We ran EAM (force field) on Ru (ε_biax = +0.75% in the (0001) plane) and found that its softest optical mode frequency at q = 0 (negative if unstable) is 174.7 cm⁻¹.
When HfZrN2 [P4/nmm] is calculated with PBE, the softest optical mode frequency at q = 0 (negative if unstable) is 112.7 cm⁻¹.